Zr6ZnBiSb (P-6); DFT-PBEsol; mean density of states in a window of roughly ±0.4 eV centred on EF: 0.737 states/eV per atom; alloy formation enthalpy from the P-62m parent compounds Zr₆ZnSb₂ and Zr₆ZnBi₂: -0.065 meV/atom
Al₄Zr₂C₅ (C2/m, monoclinic), lead substituting for aluminum (Pb_Al) (site 1 of 2), 1 in 12; DFT-PBEsol (remark: doubtful: it relaxed to a cell whose proportions differ from the given one's by over 8%); mean density of states in a window of roughly ±0.4 eV centred on EF: 0.125 states/eV per atom
PuNiGa (P31m, trigonal); PBEsol+SOC (remark: not the ground state); mean density of states in a window of roughly ±0.4 eV centred on EF: 1.836 states/eV per atom; largest atomic spin magnetic moment: 4.421 Bohr magnetons; maximum absolute local orbital moment: 2.720 Bohr magnetons
Zr4Co3NiBi4 (P-43m); DFT-PBEsol; mean density of states in a window of roughly ±0.4 eV centred on EF: 0.368 states/eV per atom; GH: 65.90 GPa; Young's modulus (Voigt–Reuss–Hill average): 169.2 GPa; largest normal-mode wavenumber at the simulation cell's Brillouin-zone center: 222.9 1/cm; alloy formation enthalpy from the F-43m parent compounds ZrNiBi and ZrCoBi: 0.703 meV/atom; isotropic Poisson ratio (VRH): 0.284
Hf₃Ti₇Ga₃Sb₃ (P-62m, hexagonal); TM; mean density of states in a window of roughly ±0.4 eV centred on EF: 0.746 states/eV per atom
Fe₃Al₄ (C2/m, monoclinic); DFT-HSE06; mean density of states in a window of roughly ±0.4 eV centred on EF: 0.214 states/eV per atom; spin polarization near the Fermi level: -17.52 %; largest atomic spin magnetic moment: 2.713 Bohr magnetons
CaYPd₆ (P-6m2, hexagonal), neutral missing palladium atom (v_Pd) (site 1 of 2), 24-atom cell; HISS; mean density of states in a window of roughly ±0.4 eV centred on EF: 0.238 states/eV per atom
Y₂AgZn₄Al₃ (P-4m2, tetragonal); DFT-r2SCAN (remark: doubtful); mean density of states in a window of roughly ±0.4 eV centred on EF: 0.355 states/eV per atom
antiperovskite Co₃CuN, neutral missing nitrogen atom (v_N), 35-atom cell; DFT-r2SCAN; mean density of states in a window of roughly ±0.4 eV centred on EF: 0.557 states/eV per atom; spin polarization near the Fermi level: -66.64 %; net μ_spin per cell: 33.7 Bohr magnetons; largest atomic spin magnetic moment: 1.729 Bohr magnetons
CrSnO₂ (R-3m, rhombohedral), fluorine substituting for oxygen (F_O), 1 in 14; DFT-HSE06 (remark: doubtful); mean density of states in a window of roughly ±0.4 eV centred on EF: 0.122 states/eV per atom
ordered Ge₀.₁₂₅Si₀.₈₇₅ (R-3m, rhombohedral), arsenic substituting for germanium (As_Ge), under +0.8% of biaxial strain in the (0001) plane ({111} on the underlying cubic axes), 1 in 4; revTPSS; mean density of states in a window of roughly ±0.4 eV centred on EF: 0.438 states/eV per atom
MgPt5Ag2 (C2/m), neutral Mg vacancy, 32-atom cell; DFT-HSE06; mean density of states in a window of roughly ±0.4 eV centred on EF: 0.471 states/eV per atom
Ir2Rh7 (P-31m), Ni substituting for Ir, 1 in 6; HSEsol; mean density of states in a window of roughly ±0.4 eV centred on EF: 0.947 states/eV per atom
YZn₂Al₂ (I4/mmm, tetragonal); GAM; mean density of states in a window of roughly ±0.4 eV centred on EF: 0.251 states/eV per atom; GH: 55.71 GPa; Young's modulus (Voigt–Reuss–Hill average): 138.5 GPa; C11: 127.6 GPa; C12: 68.30 GPa; C13: 70.19 GPa
V₂W₂CN₃ (Fmm2, orthorhombic), neutral missing nitrogen atom (Va_N) (next to 4 V and 2 W), 24-atom cell; DFT-PBEsol; mean density of states in a window of roughly ±0.4 eV centred on EF: 0.428 states/eV per atom; spin polarization near the Fermi level: 3.81 %; net μ_spin per cell: 1.247 Bohr magnetons; largest atomic spin magnetic moment: 0.217 Bohr magnetons
NbAsTe (C2/m, monoclinic), molybdenum substituting for niobium (Mo_Nb), 1 in 10; r2SCAN+SOC; mean density of states in a window of roughly ±0.4 eV centred on EF: 0.603 states/eV per atom
Ru2Co3Ni2 (R3m), Cu substituting for Ru (next to 6 Co and 6 Ru), 25% Cu; DFT-r2SCAN; mean density of states in a window of roughly ±0.4 eV centred on EF: 1.099 states/eV per atom; spin polarization near the Fermi level: -40.00 %; net μ_spin per cell: 15.22 Bohr magnetons; largest atomic spin magnetic moment: 2.050 Bohr magnetons
SrRh₂Sn₂ (P4/nmm, tetragonal), neutral missing strontium atom (v_Sr), 30-atom cell; DFT-HSE06; mean density of states in a window of roughly ±0.4 eV centred on EF: 0.406 states/eV per atom
ScTaN₂ (P6₃/mmc, hexagonal), vanadium substituting for scandium, 1 in 8; DFT-PBEsol; mean density of states in a window of roughly ±0.4 eV centred on EF: 0.143 states/eV per atom; spin polarization near the Fermi level: 68.78 %; net μ_spin per cell: 2.057 Bohr magnetons; largest atomic spin magnetic moment: 1.703 Bohr magnetons
Sr2Au4InGa3 (P-4m2), neutral Au interstitial, 30-atom cell; DFT-HSE06; mean density of states in a window of roughly ±0.4 eV centred on EF: 0.347 states/eV per atom
AgCu3Al6 (P3m1); MS-B86bl; mean density of states in a window of roughly ±0.4 eV centred on EF: 0.267 states/eV per atom
ordered W₀.₅Mo₄.₅Ge₃ (C2, monoclinic), neutral tungsten on the germanium site (W_Ge) (next to 9 Mo and 1 W), 32-atom cell; DFT-HSE06; mean density of states in a window of roughly ±0.4 eV centred on EF: 0.489 states/eV per atom
Ca₃ZnAl₃Ge₂ (P31m, trigonal), arsenic substituting for germanium (As_Ge), 1 in 6; DFT-HSE06; mean density of states in a window of roughly ±0.4 eV centred on EF: 0.274 states/eV per atom
Ag2RhAu (Cmmm); DFT (LDA); mean density of states in a window of roughly ±0.4 eV centred on EF: 0.862 states/eV per atom; spin polarization near the Fermi level: -14.02 %; largest atomic spin magnetic moment: 0.417 Bohr magnetons
BaZnAlSi₂ (I-4m2, tetragonal), neutral missing aluminum atom (v_Al), 25-atom cell; DFT-r2SCAN; mean density of states in a window of roughly ±0.4 eV centred on EF: 0.285 states/eV per atom
DyAgCu₄ (F-43m, cubic), indium substituting for silver (In_Ag), 1 in 4; PBEsol+SOC; mean density of states in a window of roughly ±0.4 eV centred on EF: 1.154 states/eV per atom; net μ_spin per cell: 18.97 Bohr magnetons; largest atomic spin magnetic moment: 4.589 Bohr magnetons; maximum absolute local orbital moment: 2.813 Bohr magnetons
Sc4Ag2InAl (R-3m), neutral In-on-Ag antisite, 32-atom cell; HISS; mean density of states in a window of roughly ±0.4 eV centred on EF: 0.445 states/eV per atom
ordered Hf₀.₄Zr₀.₄Ti₀.₂Se₂ (P3m1, trigonal), neutral missing zirconium atom (v_Zr) (site 1 of 2), 45-atom cell; rVV10; mean density of states in a window of roughly ±0.4 eV centred on EF: 0.387 states/eV per atom
NbWTi2O8 (Cmm2); DFT-HSE06; mean density of states in a window of roughly ±0.4 eV centred on EF: 0.159 states/eV per atom
Ba₆Zn₂HgIn₃ (Immm, orthorhombic); DFT-HSE06; mean density of states in a window of roughly ±0.4 eV centred on EF: 0.677 states/eV per atom; alloy formation enthalpy from the Fm-3m parent compounds Ba₂ZnIn and Ba₂HgIn: -0.004 meV/atom
HfZrAu2 (P4mm); vdW-DF3-opt2; mean density of states in a window of roughly ±0.4 eV centred on EF: 0.515 states/eV per atom
Fe₄Ir₃Ni (C2/m, monoclinic), cobalt substituting for iron (Co_Fe), 1 in 16; DFT-HSE06 (remark: not the ground state); mean density of states in a window of roughly ±0.4 eV centred on EF: 0.427 states/eV per atom; spin polarization near the Fermi level: -32.50 %; net μ_spin per cell: 61.53 Bohr magnetons; largest atomic spin magnetic moment: 3.412 Bohr magnetons